Simulation summary

ordered Hf0.5Ti0.5Te2 [P2/m], pressurized to 4.5 GPa | HISS+SOC | calculated bandgap: 0.00 eV
NaNbTe2 [P-6m2] | PET-OMat-S (machine-learned potential) | single-crystal elastic constant C44: 13.65 GPa | VRH Poisson's ratio: 0.295 | aggregate compressional wave velocity V_P: 3.564 km/s | aggregate shear-wave velocity V_S: 1.922 km/s | Debye temperature from elastic constants: 215.1 K
DyAu3Ga2 [P6/mmm] | r2SCAN (remark: doubtful) | E_f: -0.46 eV atom⁻¹
Nb6VAl [Pm-3] | PBEsol | cell volume per atom: 16.8 Å³/atom